DFT results

At the DFT-r2SCAN level, interfacial B occupying an Ge-or-Si site in the C49-TiSi$_2$(010)/Si$_{0.5}$Ge$_{0.5}$(001) contact (1.62 × 10¹⁴ atoms per square centimeter) (remark: another sort of site lies lower; an idealized interface; this method failed its lab check) shows an energy relative to the main interface site (in place of Ge, in the first atomic layer of Si0.5Ge0.5) of 0.16 eV, an energy relative to the main interface site (as an interstitial, in the interface) of -0.98 eV and an energy relative to the main interface site (in place of Si, in the interior of C49-TiSi2) of -0.40 eV.

According to r2SCAN+rVV10, orthorhombic Ru$_5$Si$_3$ (110)/Cu3Au-type HfIr$_3$ (110) has a work of separation of 5.66 J/m², a shortest distance across of 2.24 Å and a contact potential of -0.03 eV.

According to DFT-r2SCAN, Y2In on ZnS(001) has an interface energy of -2.33 J/m².

At the r2SCAN with hybrid band edges level, amorphous Dy2Zn2O5 on GaN (remark: a learned potential made the glass; this method failed a lab check: barrier for electrons; 4f levels left out) shows an electron barrier of 0.205 eV.